Computed values

Calculations on YInAl2O6 (space group R32) with DFT (PBE) yield a mean atomic volume of 10.3 Å^3/atom.